a shorted capacitor of wurtzite AlN (0001) between W(110) electrodes, 8 cation planes thick, bcc W strained to fit the film, abrupt single-domain model, polarized from bottom to top, with one N vacancy in the layer of cation plane 5 from the bottom, one per 42 Å², neutral cell by LDA on r²SCAN+rVV10 geometries (remark: not checked against measurements) -> energy of vacancy formation (uncorrected, N₂ reservoir at 0 K) 5.83 eV
short-circuited IrAl(110)/wurtzite AlN(0001)/IrAl(110) capacitor, 8 cation planes thick, CsCl-type IrAl strained to fit the film, abrupt single-domain model, polarized from bottom to top, with one N vacancy in the outermost layer at the bottom interface, one per 83 Å², neutral cell by PBEsol on r²SCAN+rVV10 geometries (remark: not checked against measurements; the electrode is strained by up to 5.8%; an electrode reconstructed) -> energy of vacancy formation (uncorrected, N₂ reservoir at 0 K) 2.04 eV
a shorted capacitor of wurtzite AlN (0001) between Ni-ended NiSi2(001) electrodes, 8 cation planes thick, fluorite-type NiSi2 strained to fit the film, abrupt single-domain model, polarized from bottom to top, with one N vacancy in the outermost layer at the bottom interface, one per 75 Å², neutral cell by LDA on r²SCAN+rVV10 geometries (remark: not checked against measurements; an electrode reconstructed) -> energy of vacancy formation (uncorrected, N₂ reservoir at 0 K) 3.16 eV
a shorted capacitor of wurtzite AlN (0001) between RhAl(110) electrodes, 8 cation planes thick, CsCl-type RhAl strained to fit the film, abrupt single-domain model, polarized from bottom to top, with one N vacancy in the outermost layer at the bottom interface, one per 83 Å², neutral cell by r²SCAN+rVV10 (remark: not checked against measurements; the electrode is strained by up to 6.4%; an electrode reconstructed) -> energy of vacancy formation (uncorrected, N₂ reservoir at 0 K) 2.66 eV, number of electrons accepted from the defect by the atoms of the bottom electrode itself, from Bader charge analysis 1.63, electrons transferred from defect to top-electrode atoms (Bader) 0.01